Computed values

With rev-vdW-DF2, we obtain for Sn5Ge3O8 (P4mm) (P4mm order with 33% unlike pairs) an energy relative to the P4mm ordering with 50% unlike pairs of 4.138 meV per atom.